{"compound": "Br3 Cu1", "space_group": "No. 12", "method": "r²SCAN+D3(BJ)", "density of electronic states g(E) within roughly 0.2 eV on either side of the Fermi level [states/eV per atom]": 1.312}
{"compound": "C1 Ti1 Zr1", "space_group": "No. 59", "method": "SCAN+rVV10", "density of electronic states g(E) within roughly 0.2 eV on either side of the Fermi level [states/eV per atom]": 0.649}
{"compound": "Cu3 Pt2", "space_group": "No. 166", "system": "biaxially strained by -1.2% in the (0001) plane", "method": "DFT-PBEsol", "density of electronic states g(E) within roughly 0.2 eV on either side of the Fermi level [states/eV per atom]": 0.357, "energy relative to the unstrained structure [meV atom⁻¹]": 4.630, "mean in-plane stress σ∥ (positive = tensile) [GPa]": -5.128}
{"compound": "Au3 Hf2 Rh1", "space_group": "No. 99", "method": "r²SCAN+D3(BJ)", "density of electronic states g(E) within roughly 0.2 eV on either side of the Fermi level [states/eV per atom]": 0.421}